ferroelectric orthorhombic hafnium oxide, Si–C complex (Si_Hf–C_O), charge -1, spin 1/2, on the O site with 4 Hf at a mean 2.18 Å, about C1 symmetry, nucleus: Hf with 6 O at 2.04 to 2.35 Å and 1 C at 2.33 Å, 2.33 Å from the atom with the most spin by HSE06 hybrid DFT (remark: this charge is never the stable one; the electron may be partly the host's own; the isotropic part lacks core polarization) => isotropic component of the ¹⁷⁷Hf hyperfine tensor 76.1 MHz, axial part (A∥ − A_iso)/2 of the ¹⁷⁷Hf hyperfine tensor 10.2 MHz
zincblende cadmium telluride [F-43m], H–P complex (Hᵢ–P_Te), charge 0, atom: P with 1 H at 1.43 Å and 3 Cd at 2.54 Å, part of the defect by HSE06 ΔSCF on r²SCAN geometries (remark: such values missed their lab check, which had only other elements) => P 2p XPS chemical shift vs. P on the Te site (q = -1) 1.10 eV
first transition state in the aqueous cleavage of the Si-N bond of Si(NH2)(OH)2-N(SiH3)2 (a cluster model of silicon nitride) by two HF, 3 further explicit waters, etchant at 1 mol/L, its parts already together, associative path; at this point: Si-F forms by ωB97M-V/SMD//B3LYP-D4 => Wiberg bond index of the Si–N bond to the leaving group 0.75, intrinsic atomic orbital partial charge on the central silicon atom 1.85 e, partial charge on the leaving nitrogen from intrinsic atomic orbital analysis -1.34 e, Wiberg index for the partially formed Si-F bond 0.15
amorphous In-Ga-Zn-O (In:Ga:Zn = 3:2:1), In atom (bonded to 5 O; 3.86 Å from the defect) at an O vacancy holding one H (charge +1; as H on metal; the missing O was bonded to 2 In, 1 Ga and 1 Zn; nearest metals In at 2.0 Å, In at 2.1 Å, Ga at 2.7 Å, Zn at 2.9 Å and Zn at 3.0 Å) by LAK on r²SCAN geometries (remark: such values missed their lab check, which had only other elements; a learned potential made the glass) => indium-115 quadrupolar coupling C_Q 217 MHz
interstitially dissolved N in the subsurface region of Ti₅Si₃(0001) terminated by Si and Ti, the most weakly bound atom of an adsorbed layer of 4.2 N atoms/nm² (2 per cell), with the others left on the surface, most stable site 2.15 to 4.3 Å deep by RPBE on rescaled rev-vdW-DF2 geometries (remark: the same calculation in rev-vdW-DF2 missed its lab check on pure metals; reference state: metastable, as a structure with one of the layer's atoms under the surface lies lower) => relative energy (on-surface nitrogen taken as zero) -2.87 eV
clean Ni(111), ordered monolayer of the thiol C11H24OS (R-SH → RS* + ½ H2, R = 11-hydroxyundecyl), 4.81 molecules per nm², 1 per cell by r²SCAN+rVV10 on rev-vdW-DF2 geometries (remark: not checked against measurements) => per-molecule reaction energy ΔEr (from the uncoated surface and gaseous reactant, ΔEr < 0 favorable) -2.75 eV, work function Φ of the uncoated substrate 5.00 eV
Fe_Ti–V_O at the 180° (110) DW in t-PbTiO₃, with a and b clamped to SrTiO3, charge +1, defect at (0.5, 0.5, 0.5) and (0.5, 0.5, 0) of the non-polar parent's cell, one defect per 91 Å² of wall by HSE06 on r²SCAN+rVV10 geometries (remark: not checked against measurements; the wall slides freely from some places; uncorrected for its images' field, which can attract the wall) => Eb to the domain wall (positive if attractive) 0.201 eV
P4̅m2 InAlP₂ with Ge at 1.4×10²¹ cm⁻³ on 6.25% of P sites, ordered alloy, periodic array of neutral dopants, at the undoped r2SCAN lattice, no spin-orbit coupling by HSE06 on r²SCAN geometries (remark: not checked against measurements; its carriers are neither clearly free nor bound) => shift upon doping of the lowest component of the split minority-spin CBM 0.016 eV, spectral weight of the lowest component of the split conduction band minimum in the minority-spin channel 47 %, shift due to doping of the second-lowest minority-spin level arising from the splitting of the conduction band minimum (CBM) 0.060 eV, spectral weight of the second-lowest CBM-derived level (minority spin) 50 %
an extra Cl atom in amorphous Ta4N, in one cell, at the most stable site, with nearby atoms Ta 2.43, Ta 2.46, Ta 2.68, Ta 2.76, Ta 2.78 Å away by r2SCAN meta-GGA (remark: a most stable site has a host atom moved to another place, and a lower one may have been missed; a learned potential made the glass) => net Bader charge of the chlorine atom -0.88 e, estimated partial volume per Cl atom 15.6 Å³, Δr_max over all host atoms (found for N) 3.06 Å
clean Si(100)-p(2×2) with buckled dimers, one impact of a neutral 12 eV H atom, incident along the normal, on a line that passes 1.79 Å from Si at the top and 0.84 Å from Si 1.4 Å below the top, slab at 0 K by r²SCAN molecular dynamics (remark: not checked against measurements; the slab is thin for this impact; one trajectory, not a mean) => exit angle of the transmitted H (from the normal) 34 degrees, scattering angle of the transmitted H (from its incident direction) 34 degrees
Mn_1 on clean ZrN(100) by RPBE (remark: the same calculation in r2SCAN+rVV10 missed its lab check on barriers; the program warned about an electronic state) => Ed (hopping, easiest direction) 0.458 eV
gallium zinc oxide (amorphous, 1 Ga per 1 Zn), Ga atom (bonded to 4 O; 3.32 Å from the defect) at an O vacancy (charge +2; the missing O was bonded to 2 Ga and 1 Zn; nearest metals Zn at 1.6 Å, Ga at 2.2 Å, Ga at 2.6 Å, Zn at 3.2 Å and Ga at 3.3 Å) by HSE06 on r²SCAN geometries (remark: such values missed their lab check; a learned potential made the glass; includes a lasting rearrangement of the glass) => ⁷¹Ga C_Q -15.6 MHz
wurtzite ZnO with Ce on 4.17% of the cation sites and compensating vacancies on 4.17% of the cation sites, stress-free, one quasi-random Zn44Ce2O48 cell by r²SCAN+rVV10 (remark: not checked against measurements) => electromechanical coupling factor kt² 6.1 %
reaction Al(CH3)2Cl* → Al(CH3)Cl* + CH3* on Al-terminated γ-TiAl(110) precovered with 17.5 Al per nm², 1.37 nm² cell by harmonic transition-state theory on optB88-vdW//rev-vdW-DF2 (remark: the same calculation in rev-vdW-DF2 missed its lab check on clean surfaces' barriers; the barrier may be too high, as the path starts above the reactants' lowest state; may be too fast, as any rise to the separated fragments isn't counted) => log₁₀ of the surface reaction probability per collision from the gas phase at 300 °C -0.4
(001)-oriented polar orthorhombic ZrO₂ (space group Pca2_1) between short-circuited (110)-oriented molybdenum electrodes, 8 cation planes thick, bcc Mo strained to fit the film, abrupt single-domain model, polarization counted from cubic fluorite, with 1/2 O removed and 1/2 F added for each outermost cation at its top interface, polarized away from the top interface by RPBE on r²SCAN+rVV10 geometries (remark: not checked against measurements; includes any change in the interface's reconstruction) => energy change from the stoichiometric interface (relative to O2 and F2 at 0 K, uncorrected) 0.28 eV per O replaced
hydroxylated α-cristobalite SiO₂(101) (single silanols, 4.9 OH/nm²), C atom (in C5H5Mn; bonded to H, 2 C and Mn; one of 5 alike) of the adsorbed product of the step O-H* + MnCp2 → O-Mn(C5H5)* + CpH, coverage 0.61 per nm² by r²SCAN ΔSCF on r²SCAN+rVV10 geometries (remark: its lab check passed, but had no case like this; the product may have lower forms) => C 1s core-level binding energy (CLBE, from the surface's pre-adsorption vacuum level, aligned to one measured peak) 289.71 eV
diffusion of the Si self-interstitial along the Σ11 (113)[1-10] symmetric tilt grain boundary in fluorite CoSi2 by RPBE (remark: not checked against measurements; may depend on the cell's width; the defect's lowest form includes an antisite, and might come apart) => migration barrier in the easiest direction minus the bulk's, plus the segregation energy -1.63 eV
(Mg, Zr) co-doped layered hexagonal GaN with 8.33% Mg and 8.33% Zr on the cation sites, layers held flat, clamped to the wurtzite phase's (0001) plane at +2% biaxial strain, one quasi-random Ga40Mg4Zr4N48 cell by DFT (PBEsol) (remark: the same calculation in HSE06 missed its lab check) => calculated energy gap (counting any defect levels) 1.41 eV
alpha-alumina [R-3c], Mn dopant on an Al site (Mn_Al), net spin 3 μB at charge +1 and 4 μB at charge 0 by HISS (remark: a lower electronic state was found; such values missed their lab check) => E_rel (q = +1, from the q = 0 geometry) 1.49 eV, dimensionless Huang–Rhys coupling constant S for the defect relaxing in charge state +1 from its charge 0 geometry 20, effective phonon energy ħΩ in charge state +1, along the +1/0 configuration coordinate 68 meV, E_rel (q = 0, from the q = +1 geometry) 1.63 eV, dimensionless Huang–Rhys coupling constant S for the defect relaxing in charge state 0 from its charge +1 geometry 22, effective phonon energy ħΩ in charge state 0, along the +1/0 configuration coordinate 67 meV
initially clean Nb(110) after adsorption of 9.8 O atoms per nm², 0.92 nm² cell by RPBE//r²SCAN+rVV10 (remark: r2SCAN+rVV10 missed its lab check on level shifts) => E_vac − EF 4.42 eV, shift in work function (ΔΦ) caused by the surface modification 0.04 eV
cobalt [Fm-3m], in tension along [100], other stresses relaxed by DFT (PBEsol) (remark: past the first instability in PBEsol) => net magnetic moment M per 1-atom cell at tensile strain ε = 30% 1.8 Bohr magnetons, net magnetic moment M per 1-atom cell at tensile strain ε = 32.5% 1.81 Bohr magnetons, net magnetic moment M per 1-atom cell at tensile strain ε = 35% 1.81 Bohr magnetons, net magnetic moment M per 1-atom cell at tensile strain ε = 37.5% 1.83 Bohr magnetons, net magnetic moment M per 1-atom cell at tensile strain ε = 40% 1.84 Bohr magnetons, net magnetic moment M per 1-atom cell at tensile strain ε = 42.5% 1.85 Bohr magnetons
4H-silicon carbide [P6₃mc], Mg–B complex (Mg_Si–B_Si), 4H polytype, charge 0, spin 3/2, on the quasi-cubic site of Si and the quasi-cubic site of Si, about C1 symmetry, nucleus: Mg with 4 C at 2.12 to 2.16 Å, part of the defect, 2.12 Å from the atom with the most spin by r²SCAN on HSE06 geometries (remark: the ground state is unsure) => Voronoi spin population of the atom 0.146 electrons
amorphous Co35W65, melt-quenched, begun with parallel moments, atoms at rest by LDA + Kubo-Greenwood on PBEsol geometries (remark: the same calculation in PBEsol missed its lab check on glasses; not fully relaxed; a learned potential made the glass) => ρ0 of the parallel-spin channel alone, relative to the starting moments 240 μΩ·cm, spin-down residual resistivity, down being antiparallel to the initial moments 240 μΩ·cm
wurtzite AlN [P63mc], B on Al's site next to interstitial N, charge +2, spin 1/2, about Cs symmetry, nucleus: N with 2 N at 1.40 to 1.41 Å and 1 B at 1.45 Å, part of the defect and with the most spin by HSE06 hybrid DFT => isotropic ¹⁴N hfcc 39.7 MHz, ¹⁴N dipolar HFCC A_dip (A∥ = A_iso + 2A_dip) 35.0 MHz, quadrupolar coupling constant CQ for nitrogen-14 4.06 MHz, quadrupole asymmetry parameter 0.08, Voronoi spin population of the atom 0.558 electrons, site-projected net spin of s character (PAW sphere) 0.022 electrons
H₂O₂-induced oxidation in water of the Si–Ge linkage in a Si(GeH₃)(OH)₂–GeH₃ cluster representing SiGe, 1 further explicit water, etchant at 1 mol/L, an alternative to the lowest path found, one-step oxidation by PBE0-D3(BJ)/SMD//B3LYP-D4 (remark: this method missed its lab check; ωB97M-V's barriers for Ge and SiGe are far above those from measured etch rates) => largest free energy barrier at 25 °C measured from the reactants or any preceding minimum 100.1 kJ mol⁻¹
amorphous Ru30W45C25, melt-quenched by LDA on PBEsol geometries (remark: a learned potential made the glass) => g(EF) 0.60 states/(eV atom)
cubic yttrium oxide, Cl dopant on an O site (Cl_O), charge 0, spin 1/2, about C1 symmetry, nucleus: Y with 5 O at 2.18 to 2.44 Å and 1 Cl at 2.64 Å, with the most spin by r²SCAN on HSE06 geometries => Voronoi spin population of the atom 0.265 electrons
Bi_4 on Mo(110)-(2×1)-O (0.5 ML, threefold hollow sites), lowest form found, unreacted with the surface by RPBE (remark: the same calculation in r2SCAN+rVV10 missed its lab check; a larger cell may hold a lower, longer shape; the flat form isn't level) => energy per atom to break the cluster up completely into isolated adatoms on the surface -0.14 eV, E_(N−1) + E1 − EN (adsorbed clusters and isolated adatom) -0.40 eV, per-atom atomisation energy of the adsorbed cluster into gas-phase atoms, leaving the clean slab 2.11 eV, energy required to break up into separate 2- and 2-atom clusters on the surface -0.47 eV
reaction Ti(CH2)(CH3)Cp2* → Ti(CH3)Cp2* + CH2* on Si/Ti-terminated C54-TiSi2(131) (axes a < b < c) by rev-vdW-DF2 (remark: this method missed its lab check; an adsorbate's ring lies on the surface, and has nearly left its metal; a lower path, on which other bonds change too, may exist) => activation barrier relative to the adsorbed reactant 1.00 eV
(110)-oriented NiF₂ surface, reaction Ni* + F* + Si(CH3)3(OCH3)(g) → Ni(OCH3)* + SiF(CH3)3(g) at a top Ni atom (originally bonded to 5 F), 1.20 nm² cell by r²SCAN+rVV10 (remark: not checked against measurements) => ΔE of ligand uptake -0.62 eV
NH₂/NH-terminated β-Si₃N₄(10-10) (4.5 NH₂/nm², 4.5 NH/nm²), etch step (*N)2SiF2 + H2O(g) → (*N)SiF2(OH) + *NH (H2O breaking the Si-N back bond; once the site has reacted with 1 HF), 1.32 nm² cell by HSE06-D3(BJ)//r²SCAN+rVV10 with a ωB97M-V cluster correction (remark: not checked against measurements) => adsorption energy E_ads before reaction (negative = exothermic) -0.68 eV, relative energy of the product (separated reactants = 0) -0.38 eV
free-standing (101)-oriented anatase TiO₂ film (I41/amd, 6 cation layers thick), 2×1 cell, bare, doped with 2 La for Ti and 1 O vacancy per 39 Å² cell, dopants in the outermost cation layer by one-shot HSE06 on r²SCAN+rVV10 orbitals and geometries (remark: not checked against measurements) => solution energy (taking up hexagonal La2O3 and giving off rutile TiO2) 0.456 eV per La